Calculated properties

When orthorhombic BaAu2GeSe4 (I222) is calculated with DFT-HSE06, the calculated band gap is 1.3 eV.
We ran PBEsol+SOC on rhombohedral CrZnSn2O6 (R3) and found that its density of states within about 0.2 eV of the Fermi level is 0.266 states/eV per atom, its largest spin moment on one atom is 2.944 μB and its largest orbital moment on one atom, in size is 0.035 μB.
When dehydroxylated pyrophyllite (Al2Si4O11) (ε_[010] = +0.75%, uniaxial) is calculated with rVV10, the lowest optical phonon at the zone centre (negative if imaginary) is 79.64 cm⁻¹.
When tetragonal Ag5BrI4 (I4/mmm) (+1% equibiaxial strain in (110)) is calculated with DFT-PBEsol, the energy relative to the unstrained cell is 1.187 meV/atom and the mean in-plane stress, positive in tension is 0.705 GPa.
When orthorhombic In3AsS2 (Immm) is calculated with DFT-HSE06, the energy of formation is -0.4 eV/atom.
When tetragonal Ba3CaS4 (P4/mmm) (at the lattice parameters of Ba3CaSe4) is calculated with r2SCAN+D3(BJ), the calculated smallest direct gap is 2.664 eV.
We ran DFT-PBEsol on cubic Zr6AuAg (Pm-3) and found that its energy of formation is -0.2 eV/atom.
We ran HSE12s on tetragonal YTiRu2 (P4/mmm) and found that its density of states within about 0.2 eV of the Fermi level is 0.361 states/eV per atom and its mean Fermi velocity is 7.129 10⁵ m/s.
We ran DFT-PBEsol on orthorhombic Ba2CuO3 (Immm) and found that its volume is 17 Å³/atom.
We ran HSEsol on tetragonal Hf4Cr (I4/m) (at the lattice parameters of Ta4Cr) and found that its density of states within about 0.2 eV of the Fermi level is 0.750 states/eV per atom.
When orthorhombic GeSi2 (Imma) (-2% equibiaxial strain in (001)) is calculated with Tersoff (force field), the energy relative to the unstrained cell is 7.869 meV/atom and the mean in-plane stress, positive in tension is -3.063 GPa.
When tetragonal YCu2GeAs (I4mm) is calculated with DFT-r2SCAN, the density is 7.105 g/cm³, the mean distance to the nearest neighbour is 2.552 Å, the lattice constant a is 4.023 Å, the lattice constant c is 10.50 Å and the mean distance from the Cu site to its 4 nearest neighbours is 2.433 Å.
We ran PET-OMat-S (machine-learned potential) on trigonal KIrS2 (P3m1) and found that its volume is 22 Å³/atom.
We ran DFT-r2SCAN on BaSrAlNbO6 (F-43m) and found that its density is 5.972 g/cm³, its mean distance to the nearest neighbour is 2.118 Å, its lattice constant a is 7.885 Å, its mean distance from Sr to its 12 nearest neighbours is 2.788 Å and its mean distance from Ba to its 12 nearest neighbours is 2.788 Å.
We ran mBEEF on orthorhombic W3NbC4 (Cmm2) and found that its volume is 10 Å³/atom.
We ran DFT-PBEsol on monoclinic Cd4S3Te (Cm) (ε_[100] = -1%, uniaxial) and found that its volume is 27 Å³/atom.
When AgAu5TaNbS8 (P-4m2) is calculated with DFT-PBEsol, the transverse speed of sound in a polycrystal is 1.728 km/s and the elastic Debye temperature is 195.4 K.
When hexagonal LaIrZn (P-6m2) is calculated with DFT-HSE06, the density of states within about 0.2 eV of the Fermi level is 0.398 states/eV per atom, the mean Fermi velocity is 5.012 10⁵ m/s, the elastic constant C11 is 124.9 GPa, the elastic constant C12 is 147.5 GPa, the elastic constant C13 is 61.77 GPa and the elastic constant C33 is 109.7 GPa.
When tetragonal Ta2ZnAl (I4/mmm) (at the lattice parameters of Ta2AuAl) is calculated with DFT-HSE06 (remark: doubtful), the mean Fermi velocity is 6.269 10⁵ m/s.
We ran SOGGA11 on tetragonal VNi (P4/mmm) and found that its density of states within about 0.2 eV of the Fermi level is 1.064 states/eV per atom, its mean Fermi velocity is 3.248 10⁵ m/s, its shear modulus (Hill average) is 71.47 GPa, its Young's modulus (Hill average) is 188.0 GPa, its elastic constant C11 is 309.3 GPa and its elastic constant C12 is 78.18 GPa.
When HgZnSn2P4 (I-4) is calculated with PET-OMAD-S (machine-learned potential), the volume is 24 Å³/atom.
When orthorhombic WPdPt (Cmcm) (+2.4% equibiaxial strain in (100)) is calculated with revTPSS, the density of states within about 0.2 eV of the Fermi level is 0.641 states/eV per atom.
When CuAsS (Pmn21) (on the lattice of NiAsS) is calculated with PBEsol+DMFT, the largest lasting moment of a d shell in the paramagnet is 0.009 μB, the largest instantaneous moment of a d shell is 0.495 μB and the mass enhancement of the quasiparticles is 1.006.
When MgSc2SiN4 (I-42m) (on the lattice of MgGa2SiN4) is calculated with DFT-HSE06, the calculated smallest direct gap is 4.229 eV.
When tetragonal WPd3 (I4/mmm) (ε_[110] = +1%, uniaxial) is calculated with TM, the density of states within about 0.2 eV of the Fermi level is 0.670 states/eV per atom, the mean Fermi velocity is 3.814 10⁵ m/s, the energy relative to the unstrained cell is 1.345 meV/atom and the uniaxial stress, positive in tension is 2.913 GPa.
When tetragonal MgRh2AgB (P4/mmm) is calculated with DFT-PBEsol (remark: doubtful), the phonon-limited resistivity at 300 K is 40 μΩ cm.
We ran DFT-PBEsol on orthorhombic Cd2Mg2STeSe2 (Amm2) and found that its mean electron mass is 0.14 m_e.
We ran DFT-PBEsol on tetragonal Li2AlH5 (P4/mmm) and found that its lowest optical phonon at the zone centre (negative if imaginary) is -654.3 cm⁻¹, its mean electronic relative permittivity is 3.715 and its long-wavelength refractive index (mean over directions) is 1.927.
We ran HISS+SOC on orthorhombic Si4GeSn3 (Amm2) and found that its calculated smallest direct gap is 0.365 eV and its hole mass (harmonic mean over directions) is 0.124 m_e.
When tetragonal MgRhNi2C (P4/mmm) is calculated with DFT-PBEsol, the volume is 11 Å³/atom.
When Mg2LuAg (F-43m) (on the lattice of Mg2LaAg) is calculated with HSEsol, the density of states within about 0.2 eV of the Fermi level is 0.548 states/eV per atom and the mean Fermi velocity is 6.727 10⁵ m/s.
When rhombohedral CsNbBr6 (R-3m) is calculated with DFT-HSE06, the volume is 41 Å³/atom.